Computed values

Formula  Symmetry  Case  Method  Result
LiAlSiO4  I-4  -  PET-MAD-S 1.6 (machine-learned potential)  min. optical phonon freq. at Γ (imag. as negative) 235.1 1/cm; κ_l,avg (300 K) 11.33 W m⁻¹ K⁻¹; κ_lat ⊥ c at 300 K 10.83 W m⁻¹ K⁻¹; c-axis component of the lattice thermal conductivity tensor at 300 K 12.35 W m⁻¹ K⁻¹; mean κ_lat of the monoisotopic crystal at T = 300 K 11.44 W m⁻¹ K⁻¹
In7N3Sb4  R3, No. 146  under 4 GPa  r²SCAN  min. optical phonon freq. at Γ (imag. as negative) 43.31 1/cm
tin dioxide (SnO2)  I4/m, No. 87  -  GGA-PBEsol  min. optical phonon freq. at Γ (imag. as negative) 84.44 1/cm
AlOsMn  P4/nmm, No. 129  -1% strain applied along the [100] axis  GGA-PBEsol  min. optical phonon freq. at Γ (imag. as negative) 120.4 1/cm